Calculated properties

compound  space group  case  theory  lowest optical phonon at the zone centre (negative if imaginary) [cm⁻¹]  mean electronic relative permittivity
GeSiO4  Cmmm  +2.4% uniaxial strain along [100]  PBE  189.4  3.967